Formula; Space group; System; Functional; V/N [A^3/atom]
tetragonal Ag2CdSiSe4; I-42m; uniaxial strain ε = -0.5% along [001]; r2SCAN; 25.7